Within r2SCAN-D4//ωB97X-D3(BJ), gaseous RuF2(OH) (name: difluoro(hydroxo)ruthenium) (remark: not checked against measurements; a ground state's spin is unsure) is found to have an adiabatic electron affinity Eea of 2.14 eV.

Within HSE06 hybrid DFT, monoclinic P21/c Hf0.5Zr0.5O2 co-doped with La (12.5%) and Nb (12.5%) on the cation sublattice (unstressed, disorder represented by a single Hf12Zr12La4Nb4O64 quasirandom cell) is found to have a mean strain-clamped static permittivity, electronic plus ionic of 24.5, a smallest principal component of the clamped static dielectric tensor of 17.9, a median principal value of the static relative permittivity tensor, constant strain of 23.6 and a highest principal component of the static clamped-strain permittivity of 32.1.

Within r2SCAN meta-GGA, interstitial oxygen paired with chlorine incorporated on the oxygen sublattice in sapphire (Al2O3) (charge +1, C1 symmetry, local vibrational mode: the only one, mainly a stretch of O-O) (remark: its lab check passed, but had no case like this; the structure may be metastable in r2SCAN) is found to have a change in harmonic vibrational frequency upon ¹⁸O labeling of the ¹⁶O atom of the defect of -30.9 1/cm and a harmonic ¹⁶O → ¹⁸O isotope shift for an O atom 1.42 Å from the defect O atom of -28.8 1/cm.

Within ωB97M-V//ωB97X-D3(BJ), the gas-phase dissociative electron attachment e⁻ + GeH2Me → GeH2⁻ + CH3 (remark: not checked against measurements) is found to have a thermodynamic threshold (T = 0 K) of 1.08 eV.

Within r2SCAN+rVV10, one H2O molecule in low-k organosilicate glass (SiCOH) with a 2:3 CH3:Si ratio (Si27C18O45H54 supercell) (lowest-energy interstitial site of one cell, centre 2.75 Å from the nearest pristine host atom, shortest contact with the host H···O 2.10 Å) (remark: not checked against measurements; the glass is a bond-switching model) is found to have an energy of solution from the gas phase (negative if energetically favourable) of -0.58 eV and a zero-point energy correction to the solution energy of 0.06 eV.

An In atom (neighbours O at 2.05, 2.07 and 2.14 Å; nearest metal Zn at 3.25 Å; 3.18 Å from the defect) with the most spin in its sphere at an O vacancy holding one H (charge 0; as H on metal; the missing O was bonded to 2 Ga and 2 Zn; nearest metals Ga at 1.7 Å, Zn at 2.5 Å, Ga at 2.9 Å, In at 3.3 Å and Zn at 3.5 Å) in underdense amorphous InGaZnO4 of density 5.24 g/cm³ was studied in r2SCAN meta-GGA (remark: a learned potential made the glass; this form is never the stable one in HSE06), where its s-like net spin within the atom's PAW radius equals 0.179 electrons, its p-projected spin density integrated over the atomic PAW sphere equals 0.105 electrons and its nd↑ − nd↓ in the atom's PAW sphere equals -0.002 electrons.

MoSi2 in I4/mmm, tetragonal (C11b-type structure, tensile axis [101], uniaxial stress state) was studied in r2SCAN meta-GGA (remark: past the first instability in r2SCAN), where its minimum Mo–Si distance at maximum stress among atoms that are neighbors in the unstrained crystal equals 2.58 Å, its largest separation of initially neighbouring molybdenum and silicon atoms at the highest stress reached equals 3.05 Å, its shortest Si–Si bond length at peak stress among bonds present in the unstrained crystal equals 2.64 Å and its longest Si–Si bond length at peak stress (bonds as defined in the unstrained crystal) equals 2.95 Å.

Within ωB97M-V//PBE0-D3(BJ), the gas-phase reaction Zr(nPr)4 → ZrH(nPr)3 + propene (remark: not checked against measurements) is found to have a heat of reaction at 298 K (ΔH, negative if exothermic) of 111.1 kJ/mol, a reaction free energy at 298 K and 1 bar of 62 kJ/mol, a reaction free energy at 500 K and 1 bar of 26 kJ/mol and a reaction free energy at 700 K and 1 bar of -11 kJ/mol.

Within r2SCAN meta-GGA, an O atom (bonded to 3 Ga; 2.89 Å from the defect) at interstitial H (charge +1; as a hydroxyl; nearest metals Ga at 2.4 Å, Ga at 2.7 Å, In at 2.7 Å, Zn at 2.8 Å and Ga at 2.9 Å) in amorphous multicomponent oxide with In, Ga and Zn cations in a mole ratio of 2:3:1 (remark: such values missed their lab check; a learned potential made the glass) is found to have an electric quadrupole coupling constant C_Q of the O-17 nucleus of 4.80 MHz and an electric-field-gradient (EFG) asymmetry η of 0.33.

Within optB86b-vdW, PtSe2 on HfSe2 (antiparallel heterobilayer, AbC BaC stacking) (stacking listed bottom to top, anions in uppercase, layers strained to a common in-plane lattice constant) (remark: not checked against measurements) is found to have an energy of the valence band top measured from the vacuum level above of -5.760 eV and an E_CBM − E_vac (top side) of -5.342 eV.

gaseous InH2(OH) (name: dihydrido(hydroxo)indium) was studied in ωB97M-V//ωB97X-D3(BJ), where its oxygen 2p content of the orbital vacated by vertical electron removal equals 57 %, its hydrogen 1s content of the orbital vacated by vertical electron removal equals 30 %, its indium 5p content of the orbital vacated by vertical electron removal equals 8 % and its r_rms (ionized orbital, vertical ionization) equals 1.8 Å.

the gas-phase reaction HF + Si(OH)3(Si(OH)3) → SiH(OH)3 + SiF(OH)3 (second reactant: a molecular model of an oxygen vacancy, which is an Si-Si bond; surface modeled: silica) was studied in ωB97X-D3(BJ), where its H–F bond distance (reacting bond, first reactant) equals 0.93 Å, its Mayer bond index for the H-F bond that reacts in the first reactant equals 0.97, its length of the reacting Si–Si bond in the second reactant equals 2.32 Å, its MBO(Si–Si) for the reacting bond in the second reactant equals 0.88 and its q(Si) (Hirshfeld, reacting atom of reactant 2) equals 0.42 e.

Within transition-state theory on r2SCAN+rVV10, the reaction Si(OH)(OtBu)3 → Si(OtBu)3* + OH* (Si(OH)(OtBu)3 = tris(tert-butoxy)(hydroxy)silane) on bare Ru(0001) surface (in-plane cell area 1.01 nm², pressure of the gas 10 Pa) (remark: this method missed its lab check on sticking probabilities; a lower path may exist; crowded by its periodic images; with estimated vibrations) is found to have a log10(ν / s⁻¹) of the reaction out of the adsorbed state at 250 °C of 10.3 and a log10[k(250 °C)/s⁻¹] for the adsorbed precursor state reacting of 3.2.

Within DFT (PBEsol), O-deficient orthorhombic Pca2_1 Hf0.75Zr0.25O2 with uncompensated vacancies on 3.12% of the O sites (zero pressure, single Hf24Zr8O62 SQS realization, lowest switching path found with all atoms free to move independently, 32 f.u.) (remark: not checked against measurements; a path that begins at a vacancy wasn't tried) is found to have a polarization switching barrier of 53.6 meV per formula unit.

C2H4/m-HfO2(-111) (clean surface) (associative (non-dissociative) adsorption at 0.76 nm⁻²) was studied in r2SCAN+rVV10, where its q_ads (Bader, net) equals 0.04 e and its VL shift upon adsorption equals -0.26 eV.

Within DD-r2SCAN, tellurium incorporated on the oxygen sublattice in m-ZrO2 (O site with 3 Zr ligands, mean bond length 2.09 Å, net spin moment 1 μB when the charge is +1 and 0 μB when it is 0) (remark: it has rearranged away from the named sites; one charge is never the lowest (negative U); such barriers missed their lab check, and real ones can be far lower) is found to have a classical electron-capture energy barrier from the crossing of the configuration-coordinate curves, initial charge +1 of 0.73 eV and a Marcus activation energy for electron capture by the defect in charge state +1 of 0.88 eV.

An O atom (bonded to 4 Ga; 3.37 Å from the defect) at interstitial H (charge +1; as a hydroxyl; nearest metals Ga at 2.4 Å, Ga at 2.5 Å, Ga at 3.0 Å, Ga at 3.3 Å and Ga at 3.4 Å) in amorphous Ga2O3 was studied in r2SCAN meta-GGA (remark: not checked against measurements; a learned potential made the glass; without the cell's charged background, about 0.2 eV higher per unit of positive charge; with the core hole its sign may differ), where its ΔEB(O 1s, initial state) with respect to the pristine-film O average equals 0.34 eV and its initial-state oxygen 1s core-electron binding energy minus that of the same atom without the defect equals 0.52 eV.

Within LAK on r2SCAN geometries, an O atom (bonded to 3 In and 1 Zn; 2.80 Å from the defect) at an O vacancy (charge 0; the missing O was bonded to 4 In; nearest metals In at 1.7 Å, In at 1.9 Å, In at 2.1 Å, In at 2.6 Å and Zn at 3.2 Å) in amorphous multicomponent oxide with In, Ga and Zn cations in a mole ratio of 5:1:3 (remark: such values missed their lab check; a learned potential made the glass; it may ionize in a larger cell) is found to have an electric quadrupole coupling constant C_Q of the O-17 nucleus of 2.13 MHz.

Within DFT-LDA, polar orthorhombic (Pca21) Hf0.5Zr0.5O2 with Mg on 3.12% of the cation sites and compensating vacancies on 1.56% of the O sites (unstressed, disorder represented by a single Zr16Hf15MgO63 quasirandom cell) (remark: not checked against measurements) is found to have a Hill-averaged bulk modulus of 225 GPa and an arithmetic mean of the Voigt and Reuss shear moduli of 107 GPa.

(cyclopentadienyl)indium adsorbed on bare Mo(110) surface (A = 1.12 nm² per cell) was studied in RPBE//r2SCAN+rVV10 (remark: not checked against measurements; the adsorbed molecule has a nearly broken bond), where its energy change on adsorption of the intact molecule (negative if bound) equals -0.88 eV.

an intermediate species in the vapor-phase ligand exchange of TiCl4 with BH3 producing TiHCl3 and BH2Cl (S = 0, new bonds formed and old bonds not yet broken) was studied in ωB97X-D3(BJ), where its S − S(separated reactants) at 298 K and 1 bar equals -139.2 J/(mol K), its length of the extra titanium-boron bond connecting the two reaction partners equals 2.23 Å, its Ti-B Mayer bond order (extra bond between the reactants) equals 0.45, its length of the extra titanium-hydrogen bond connecting the two reaction partners equals 1.98 Å, its Ti-H Mayer bond order (extra bond between the reactants) equals 0.26 and its Hirshfeld group charge Q of the atoms originating from the first reactant equals 0.08 e.

Within r2SCAN meta-GGA, zinc blende ZnO with Cd on 8.33% of the cation sites (stress-free, one quasi-random Zn44Cd4O48 cell) (remark: not checked against measurements) is found to have an energy relative to the wurtzite phase of 18.0 meV per formula unit.

Within DFT (PBEsol), polar orthorhombic (Pca21) ZrO2 with Ba on 3.12% of the cation sites and compensating vacancies on 1.56% of the O sites ((001)-oriented film, ε = +3% (biaxial), one Zr31BaO63 special quasirandom structure, monodomain, x1 along the long cell axis, x3 along P referenced to fluorite) (remark: not checked against measurements) is found to have an effective piezoelectric coefficient d33,f of a clamped film along the film normal of -9.14 pm/V.

The reaction [C5H8O2]H* + RuO4 → [C5H8O2]ORuO2(OH)* at a full inhibitor layer of pivalic acid (bound by tBuCOOH + OH* → C5H9O2* + H2O; 2.8 per nm²), less one molecule per cell, on a-SiO2 with an OH site density of 4.1 sites/nm² (A = 1.45 nm² per cell) was studied in HSE06-D3(BJ)//r2SCAN+rVV10 (remark: not checked against measurements; one patch of a glass that a learned potential made; the slab has a lower form), where its ΔE, separated reactants → adsorbed products equals -2.09 eV.

Within r2SCAN+rVV10//rev-vdW-DF2, C2H4/Co(0001) (remark: the same calculation in rev-vdW-DF2 missed its lab check) is found to have a binding energy to the surface (negative if bound) of -1.33 eV and a formation energy ΔEf with respect to gaseous CH4 and H2 of 1.29 eV.

WF/W(110) was studied in optB88-vdW//rev-vdW-DF2 (remark: the same calculation in rev-vdW-DF2 missed its lab check), where its formation energy, ΔE_form, using solid W, HF gas and H2 gas as references equals -0.66 eV.

An O atom (bonded to 1 In and 2 Zn; 3.68 Å from the defect) at an O vacancy (charge 0; the missing O was bonded to 1 Ga and 2 Zn; nearest metals Ga at 1.5 Å, Zn at 1.6 Å, Zn at 2.0 Å, Zn at 3.5 Å and Zn at 3.6 Å) in amorphous In-Ga-Zn oxide (In:Ga:Zn = 1:1:2) was studied in HSE06 on r2SCAN geometries (remark: such values missed their lab check; a learned potential made the glass), where its electric quadrupole coupling constant C_Q of the O-17 nucleus equals 2.70 MHz.

Within ωB97M-V//ωB97X-D3(BJ), the dissociative (e,2e) reaction of gas-phase RuHCl2 leading to neutral RuCl2 and the H⁺ ion (remark: not checked against measurements) is found to have a thermodynamic threshold (T = 0 K) of 15.70 eV.

Within DD-r2SCAN, P on Si's site next to a vacancy of C in 3C-SiC in F-43m (in its lowest form at each charge) (remark: not checked against measurements) is found to have a min eig(Pij), elastic dipole tensor, q = +2, EF − E_VBM = 0 (positive for expansion) of -7.1 eV, an intermediate principal component of the defect elastic dipole in charge state +2, Fermi energy at the valence-band maximum, positive for a defect that expands the host of -7.1 eV and a highest principal component of the elastic dipole tensor, P_max (charge state +2, Fermi level at the valence band maximum, positive for expansion of the host) of 7.6 eV.

Within detailed balance with unit sticking on rev-vdW-DF2, SiCl2I2 on Si-terminated NbSi2(10-12) (remark: this method missed its lab check on binding energies) is found to have a log10(kd/s⁻¹) for desorption at 200 °C of 10.5, a log10(kd/s⁻¹) for desorption at 300 °C of 11.6 and a log10(kd/s⁻¹) for desorption at 400 °C of 12.3.

Within RPBE//r2SCAN+rVV10, the etch step CF4(g) → CF3 (on 1 Si and 1 Ti) + F (on 1 Ti) (CF4 breaking its C-F bond) on bare C54-TiSi2(001) (surface area of 1.57 nm² per cell) (remark: not checked against measurements; the surface is metastable, as it has a lower form) is found to have a pre-reaction adsorption energy, negative for a bound state of 0.17 eV and an energy of the product relative to the separated reactants of -1.81 eV.

A free-standing 1.12 nm thick (10-10) film of MoP in P-6m2 (8 atomic layers, unlike faces with the top one P-terminated, with 9.7 H atoms/nm² adsorbed in an ordered layer on the top face, 300 K, current along [0001], by projection on atomic spheres) was studied in r2SCAN meta-GGA, where its G_layer/G_total (ballistic, layer 6 from the top, Mo) equals 14.6 %, its G_layer/G_total (ballistic, layer 7 from the top, P) equals 1.9 % and its G_layer/G_total (ballistic, layer 8 from the top, Mo) equals 28.2 %.